We ran PET-MAD-S 1.6 (machine-learned potential) on BaCaPt₄Bi₂Sb₂ (Pm) (1 + 1 superlattice) and found that its E_form is -0.8 eV/atom.